r2SCAN ΔSCF on r2SCAN+rVV10 geometries predicts that an N atom (in C6H6N; bonded to H and C, and to Si of the surface) of the adsorbed product of the step OH* + aniline → NHPh* + H2O on α-cristobalite SiO2(101) with 4.9 single silanols per nm² (coverage 0.61 per nm²) (remark: not checked against measurements; the product may have lower forms) has a shift in nitrogen 1s binding energy from that of nitrogen bonded to 2 H and C in gaseous aniline of -0.93 eV, an initial-state part of the N 1s shift (relative to N bonded to 2 H and C in gaseous aniline) of 0.33 eV and a final-state (screening) part of the N 1s shift (relative to N bonded to 2 H and C in gaseous aniline) of -1.26 eV.